First-principles data

formula & case & functional & remark & nearest surface Ni distance from adsorbate Al [angstrom] & shortest adsorbate-surface Al-Al bond length [angstrom] & internal Al-C bond length of the adsorbate [angstrom] & internal C-H bond length of the adsorbate [angstrom] \\
\hline
Al(CH3)2 adsorbed on Al/Ni-terminated NiAl(110) precovered with 2.4 (Cp) per nm² & 1.64 nm² cell & rev-vdW-DF2 & the search may have missed a lower arrangement of the layer & 2.53 & 2.92 & 2.01 & 1.10 \\